Computed values

Compound, Space group, System, Theory, Result
copper zinc gallium telluride CuZn₂GaTe₄, I4̄2m, (001) slab, DFT-r2SCAN, specific surface energy 0.46 J m⁻²
lithium silver antimonide Li₂AgSb, F4̄3m, "gap: G0W0, wavelength: 365, period: 100, width: 30, height: 150", "Meep, on r2SCAN with the gap of G0W0 from r2SCAN", wire-grid polarisation extinction ratio for 365 nm light 56.6 dB; transmittance of the wire-grid polariser at a wavelength of 365 nm 56 %